Simulation summary

Formula; Case; Method; Remark; Result
hydroxylated monoclinic HfO2(-111), with 2.3 terminal OH and 2.3 bridging OH per nm²; "F atom (in ClF, which has no bond to the surface; bonded to Cl; accepting an H bond from O) of reacted ClF3 (split into ClF2 (on Hf) and F (on Hf)), coverage 0.76 per nm²"; HSE06 ΔSCF on r2SCAN+rVV10 geometries; "not checked against measurements; other products may be lower; less sure, as electrons probably drifted into a level that the hole pulls down"; F 1s CLS relative to gas-phase ClF3 (F bonded to Cl, averaged over 3 atoms) -2.72 eV
B1 magnesia; boron–fluorine defect pair (B_Mg–F_O), charge +2, atom: F with 5 Mg at 2.08 to 2.20 Å, part of the defect; r2SCAN ΔSCF; such values missed their lab check, which had only other elements; "F 1s BE shift referenced to the fluorine-on-oxygen defect with charge +1 -0.15 eV; initial-state component of the F 1s XPS chemical shift, referenced to fluorine substituting for oxygen in the +1 charge state -0.26 eV; core-hole screening contribution to the F 1s binding-energy shift with respect to substitutional F_O with charge +1 0.11 eV"
germanium-I; antimony–fluorine defect pair (Sb_Ge–F_i), at the measured lattice, charge 0, atom: F with 1 Sb at 2.31 Å and 9 Ge at 2.49 to 2.92 Å, part of the defect; r2SCAN ΔSCF; "such values missed their lab check, which had only other elements; one k-point can split like atoms by about 0.3 eV"; "F 1s binding energy minus that of interstitial fluorine in charge state -1 0.53 eV; initial-state term of ΔEB(F 1s) (reference: interstitial F, defect charge -1) 0.46 eV; final-state contribution to the F 1s core-level shift relative to interstitial F in charge state -1 0.07 eV"